{"compound": "short-circuited Mo(110)/wurtzite Al0.67Sc0.33N(0001)/Mo(110) capacitor", "system": "8 cation planes thick, ordered alloy with zigzag chains of the rarer cation, bcc Mo strained to fit the film, abrupt single-domain model, with 1/3 N removed for each outermost cation at its top interface, polarized toward the top interface, at the interface that the polarization points away from", "method": "r2SCAN+rVV10", "remark": "not checked against measurements", "areal number density of film Sc to electrode Mo contacts [per nm²]": 15.7, "closest Sc(film)···Mo(electrode) contact [Å]": 2.74, "mean interfacial bond length between film Sc and electrode Mo [Å]": 3.28}